DFT results

antipolar o-Hf<sub>0.5</sub>Zr<sub>0.5</sub>O<sub>2</sub> (001) film (Pbca, freestanding, 6 cation layers thick), indexed on a 10.0 × 5.2 × 5.1 Å cell, Hf and Zr in alternate planes, with 2 H2O taken up on each face per 53 Å² cell
functional: one-shot HSE06 on r2SCAN+rVV10 orbitals and geometries
remark: not checked against measurements; sensitive to the arrangement of H; the k-mesh can miss a band edge
ionisation energy (mean of both faces): 7.22 eV
electron affinity (mean of both faces): 1.32 eV
calculated band gap (counting any surface states): 5.90 eV

a free-standing (100) film of 6 cation layers cut from antipolar orthorhombic (Pbca) ZrO2, indexed on a 10.1 × 5.3 × 5.1 Å cell, with 1 × (O replaced by 2 F) on each face per 27 Å² cell
functional: r2SCAN+rVV10
remark: not checked against measurements; the k-mesh can miss a band edge
ionisation energy (mean of both faces): 8.98 eV
electron affinity (mean of both faces): 4.58 eV
calculated band gap (counting any surface states): 4.40 eV

free-standing (110) slab of polar orthorhombic (Pca21) HfO<sub>2</sub> with 5 cation layers, polar axis c, bare
functional: r2SCAN+rVV10
remark: not checked against measurements; the k-mesh can miss a band edge
ionisation energy (face with the higher vacuum level): 5.46 eV
ionisation energy (face with the lower vacuum level): 5.36 eV
electron affinity (face with the higher vacuum level): 1.80 eV
electron affinity (face with the lower vacuum level): 1.71 eV
calculated band gap (counting any surface states): 3.66 eV